CsLiSnSe2 (space group C2/m) was studied in r2SCAN+rVV10, where its first-neighbor distance r(Li–Se) equals 2.52 Å, its first-neighbor distance r(Sn–Se) equals 2.61 Å and its first-neighbor distance r(Cs–Se) equals 3.57 Å.

MnIr5Zn2B2 (space group P4/mbm) was studied in r2SCAN meta-GGA, where its first-neighbor distance r(Ir–B) equals 2.14 Å, its first-neighbor distance r(Mn–Ir) equals 2.56 Å and its first-neighbor distance r(Zn–B) equals 2.62 Å.

Within r2SCAN meta-GGA, Ba2SrCa (space group Immm) is found to have a first-neighbor distance r(Sr–Ca) of 4.17 Å and a first-neighbor distance r(Ba–Ca) of 4.18 Å.

Within r2SCAN meta-GGA, MgHgS2 (space group R-3m) is found to have a first-neighbor distance r(Hg–S) of 2.31 Å and a first-neighbor distance r(Mg–S) of 2.61 Å.

MgAu4ZnAl2 (space group R-3m) was studied in r2SCAN meta-GGA, where its first-neighbor distance r(Au–Zn) equals 2.70 Å, its first-neighbor distance r(Au–Al) equals 2.73 Å and its first-neighbor distance r(Mg–Au) equals 2.78 Å.

Within r2SCAN+U, Sr8MgMn6O20 (space group P1) is found to have a first-neighbor distance r(Mn–O) of 1.80 Å, a first-neighbor distance r(Mg–O) of 1.93 Å and a first-neighbor distance r(Sr–O) of 2.39 Å.

Within r2SCAN+rVV10, Cs3RbAu2Sb2 (space group Pm) is found to have a first-neighbor distance r(Au–Sb) of 2.65 Å, a first-neighbor distance r(Rb–Au) of 3.61 Å and a first-neighbor distance r(Cs–Au) of 3.67 Å.

Within r2SCAN meta-GGA, Sc5Mg4Ga (space group P4/mmm) is found to have a first-neighbor distance r(Sc–Ga) of 2.94 Å and a first-neighbor distance r(Sc–Mg) of 3.08 Å.

Within r2SCAN+U, BaVO(H2PO4)(PO4)·H2O (space group P21/c) is found to have a first-neighbor distance r(H–O) of 0.98 Å, a first-neighbor distance r(P–O) of 1.51 Å, a first-neighbor distance r(V–O) of 1.61 Å and a first-neighbor distance r(Ba–O) of 2.76 Å.

C10H9CdNO8 (space group P-1) was studied in r2SCAN+rVV10, where its first-neighbor distance r(H–O) equals 0.98 Å, its first-neighbor distance r(H–C) equals 1.08 Å, its first-neighbor distance r(C–O) equals 1.24 Å, its first-neighbor distance r(N–C) equals 1.35 Å, its minimum C–C interatomic distance equals 1.38 Å and its first-neighbor distance r(Cd–O) equals 2.19 Å.

Ba5Au (space group P4/mmm) was studied in r2SCAN meta-GGA, where its first-neighbor distance r(Ba–Au) equals 3.49 Å and its minimum Ba–Ba interatomic distance equals 3.70 Å.

Within r2SCAN meta-GGA, Y2IrGa3 (space group Cm) is found to have a first-neighbor distance r(Ir–Ga) of 2.52 Å, a minimum Ga–Ga interatomic distance of 2.56 Å and a first-neighbor distance r(Y–Ga) of 3.01 Å.